According to AM05, Ba2SF2 (P-3m1, No. 164) has a calculated band gap of 3.4 eV.
According to B3LYP, Sn2Si8GeC (Cm, No. 8) has a cell volume per atom of 21 Å3/atom.